monoclinic ZnV3YO8 (space group Cc); PBE+U; net moment 0.31 μB/atom
Li4Cu2Mn3F18 (space group C2); r2SCAN; net moment 0.33 μB/atom
trigonal MnAuCs2Cl6 (space group P-3m1), under 4 GPa pressure; PBE; net moment 0.40 μB/atom
cubic Co3Mo (space group Pm-3m), same cell size and shape as NbCo3; LDA; net moment 0.00 μB/atom
monoclinic BiCo4Li3O8 (space group C2/m); PBE+U; net moment 0.00 μB/atom
orthorhombic V2FeO5 (space group Cmcm); PBE+U; net moment 0.75 μB/atom
FeCuO4 (space group Amm2); r2SCAN+rVV10; net moment 0.41 μB/atom
RuNi2Al (space group Fm-3m); r2SCAN; net moment 0.54 μB/atom
Ba2Mn2Sb2O (space group P63/mmc), +2% biaxial strain in the (0001) plane, other dimensions held; AM05; net moment 1.38 μB/atom
cubic V3Ba4NaO12 (space group Im-3m); PBE+U; net moment 0.00 μB/atom
cubic AgCr2Te4 (space group Fd-3m), -0.5% biaxial strain parallel to (001); vdW-DF-cx; net moment 0.78 μB/atom
hexagonal VMoS4 (space group P-6m2), -2.4% biaxial strain parallel to (0001); optB88-vdW; net moment 0.10 μB/atom